Simulation summary

The (10-10) surface of NiAs-type MoN [P63/mmc] (5.0 Å film) was studied in MACE-MPA-0 (machine-learned potential), where its surface energy equals 0.62 J/m2.

Within PBE, a (101) slab of InTe-I (thickness t = 11.0 Å) is found to have a surface energy of 0.29 J/m2.

Within PET-OMat-S (machine-learned potential), the (110) surface of Ti2PtAu [P4/mmm] (6.0 Å film) is found to have a surface energy of 1.68 J/m2.

Within PBE, the (101) surface of RuNi [P4/mmm] (10.6 Å film) is found to have a surface energy of 2.02 J/m2.

Within PBEsol, a (010) slab of ordered BaGe<sub>0.5</sub>Si<sub>0.5</sub> [Amm2] (thickness t = 7.5 Å) is found to have a surface energy of 0.86 J/m2.

The (111) surface of fluorite-type CoSi2 [Fm-3m] (12.3 Å film) was studied in PBE (remark: doubtful: it includes the strain energy of another functional's geometry), where its surface energy equals 1.48 J/m2.

A (10-10) slab of FeMnTe<sub>2</sub> [P-3m1] (thickness t = 7.0 Å) was studied in AM05 (remark: doubtful: it includes the strain energy of another functional's geometry), where its surface energy equals 0.72 J/m2.

Within PET-MAD-S 1.6 (machine-learned potential), a (010) slab of WTa [Cmmm] (thickness t = 4.6 Å) is found to have a surface energy of 2.97 J/m2.

A (11-20) slab of BiNaTe<sub>2</sub> [R3m] (thickness t = 10.5 Å) was studied in PBEsol, where its surface energy equals 0.04 J/m2.

Within PBEsol, a (10-10) slab of SnRb<sub>2</sub>F<sub>6</sub> [P-3m1] (thickness t = 21.4 Å) (remark: doubtful: it includes the strain energy of another functional's geometry) is found to have a surface energy of 0.24 J/m2.

A (11-20) slab of EuGe2-type SrGe<sub>2</sub> (thickness t = 8.4 Å) was studied in PBE, where its surface energy equals 0.59 J/m2.

Within MACE-MPA-0 (machine-learned potential), the (100) surface of beta-GaAlO3 [C2/m] (6.0 Å film) is found to have a surface energy of 0.38 J/m2.